{"formula": "Al3B2N5", "sg": "R3m", "xc": "PET-MAD-S 1.6 (machine-learned potential)", "E_form [eV/atom]": -1.2}
{"formula": "tetragonal Al3Ni2W", "sg": "P4/mmm, #123", "xc": "HSE06 hybrid DFT", "remark": "doubtful: it includes the strain energy of another functional's geometry", "E_form [eV/atom]": -0.5}
{"formula": "tetragonal Rh2SnY", "sg": "I4/mmm, #139", "xc": "PET-OMAD-S (machine-learned potential)", "E_form [eV/atom]": -0.8}
{"formula": "orthorhombic Hg4S4TeZn", "sg": "Imm2, #44", "xc": "GAM", "E_form [eV/atom]": -0.1}
{"formula": "rhombohedral AlGa6N7", "sg": "R3m, #160", "xc": "r2SCAN meta-GGA", "E_form [eV/atom]": -0.8}
{"formula": "monoclinic CN2Ta2V", "sg": "Pm, #6", "xc": "MS-PBEl", "E_form [eV/atom]": -0.7}
{"formula": "tetragonal AuGaMg2O4", "sg": "I-42m, #121", "xc": "HSE06 hybrid DFT", "E_form [eV/atom]": -1.8}
{"formula": "orthorhombic Cu2MnS2Se2Ti", "sg": "Fmm2, #42", "xc": "r2SCAN meta-GGA", "remark": "not the ground state", "E_form [eV/atom]": -0.9}
{"formula": "orthorhombic Co3GaIn2Sc6", "sg": "Cmmm, #65", "xc": "optB88-vdW", "remark": "doubtful: it includes the strain energy of another functional's geometry", "E_form [eV/atom]": -0.5}
{"formula": "hexagonal KSbZn", "sg": "P-6m2, #187", "xc": "DFT (PBEsol)", "E_form [eV/atom]": -0.4}
{"formula": "cubic Li6OTe2", "sg": "Fm-3m, #225", "xc": "r2SCAN meta-GGA", "E_form [eV/atom]": -1.4}
{"formula": "In3Sc2Os", "sg": "P4/mmm", "xc": "SevenNet-0 (machine-learned potential)", "E_form [eV/atom]": -0.3}
{"formula": "Mg3Ir2Cu", "sg": "Cmmm", "xc": "AM05", "E_form [eV/atom]": -0.2}
{"formula": "orthorhombic AuClRb2", "sg": "Cmcm, #63", "xc": "PET-OMAD-S (machine-learned potential)", "E_form [eV/atom]": -1.0}
{"formula": "orthorhombic Mo2NbPt", "sg": "Ama2, #40", "xc": "DFT (PBEsol)", "E_form [eV/atom]": -0.2}
{"formula": "monoclinic As3Be2Ge2P", "sg": "C2, #5", "xc": "HSE06 hybrid DFT", "E_form [eV/atom]": -0.3}
{"formula": "Co2C", "sg": "Pnnm", "xc": "MS-B86bl", "E_form [eV/atom]": 0.2, "observed": "formation enthalpy 16.7 kJ/mol (298 K)"}
{"formula": "cubic Mo6SiZn", "sg": "Pm-3, #200", "xc": "rev-vdW-DF2", "E_form [eV/atom]": -0.2}
{"formula": "orthorhombic BiGa2In2P3", "sg": "Cmm2, #35", "xc": "PET-OMAD-S (machine-learned potential)", "E_form [eV/atom]": -0.1}
{"formula": "tetragonal HfRu2Si2", "sg": "I4/mmm, #139", "xc": "TM", "E_form [eV/atom]": -0.8}
{"formula": "cubic IrSc2Zn", "sg": "Fm-3m, #225", "xc": "DFT (PBEsol)", "E_form [eV/atom]": -0.7}
{"formula": "monoclinic Pb2Se3TeZn2", "sg": "Pm, #6", "xc": "r2SCAN meta-GGA", "E_form [eV/atom]": -0.6}
{"formula": "monoclinic As3Cd2SbSn2", "sg": "C2, #5", "xc": "r2SCAN meta-GGA", "E_form [eV/atom]": -0.2}
{"formula": "rhombohedral AlBi2O6Sc", "sg": "R3, #146", "xc": "r2SCAN meta-GGA", "E_form [eV/atom]": -2.4}